{"compound": "Na3LaAc2Te6", "space_group": "C2/m, monoclinic", "method": "r2SCAN+D3(BJ)", "remark": "doubtful", "electron effective mass [electron masses]": 0.46}
{"compound": "LuIrF6", "space_group": "R-3, rhombohedral", "method": "TM", "remark": "doubtful", "electron effective mass [electron masses]": 1.40}
{"compound": "CoCr2SnO6", "space_group": "R3, rhombohedral", "method": "HSE06 hybrid DFT", "remark": "doubtful", "electron effective mass [electron masses]": 1.52}
{"compound": "Al3As2Sb", "space_group": "P3m1, trigonal", "method": "WC", "electron effective mass [electron masses]": 0.09}
{"compound": "BeZnS2", "space_group": "Pmn2_1, orthorhombic", "method": "GLLB-SC", "electron effective mass [electron masses]": 0.41}
{"compound": "KBiSTe", "space_group": "R3m, rhombohedral", "method": "r2SCAN meta-GGA", "electron effective mass [electron masses]": 0.20}
{"compound": "Li2Na2HfTe4", "space_group": "C222, orthorhombic", "method": "HISS", "remark": "doubtful", "electron effective mass [electron masses]": 1.15}
{"compound": "KCaSb", "space_group": "P4/nmm, tetragonal", "method": "DFT (PBEsol)", "electron effective mass [electron masses]": 0.65}